{"formula": "Y2Ir3ZnGa4", "sg": "P-4m2", "xc": "DFT-r2SCAN", "Ga 4s electron count per atom (filled states)": 1.2, "barycentre of the filled part of the Ga 4s band referenced to the Fermi energy [eV]": -7.26, "Ga 4p electron count per atom (filled states)": 2.3, "barycentre of the filled part of the Ga 4p band referenced to the Fermi energy [eV]": -3.59}
{"formula": "C18H22N2O10", "sg": "P-1", "xc": "r²SCAN+rVV10", "N 2p electron count per atom (filled states)": 4.1, "N 2p-band center vs. VBM (occupied states) [eV]": -5.79}